Computed values

Ca1 N4 Si2 Zn1 in I-4 | MS1 (remark: doubtful) | harmonic mean of the directional hole effective masses 3.394 m0
C1 Ge1 Si3 Sn5 in Cm | DFT (r2SCAN) | average DOS within approximately ±0.2 eV of the Fermi level 0.048 states/eV per atom
θ-TaN in P-6m2 | PET-MAD-S 1.6 (machine-learned potential) | largest normal-mode wavenumber at the simulation cell's Brillouin-zone center 576.3 cm^-1
In4AlAs4Sb in R3m | DFT (r2SCAN) (remark: doubtful: two programs disagree under PBEsol) | c-axis κ_lat at 300 K 8.264 W m⁻¹ K⁻¹
Ba1 Pb3 Se4 in Cmmm | BEEF-vdW | volume per atom 32.6 Å³/atom
Co5Ge in P2/m | PBEsol+DMFT | largest lasting magnetic moment of any d shell in the paramagnetic regime 0.680 Bohr magnetons | maximum short-time (τ = 0) d-shell moment 1.573 Bohr magnetons | mass enhancement m*/m 2.146
Br4 Cl2 Cs1 Na1 Te1 in C2 | DFT (PBEsol) | calculated bandgap 2.75 eV
PdFeOTe in P4/nmm, -1.5% uniaxial strain along [110] | MACE-MPA-0 (machine-learned potential) (remark: doubtful: this method may have relaxed the cell to another structure than the given one) | lowest optical-branch frequency at the BZ center (negative for an imaginary mode) 35.91 cm^-1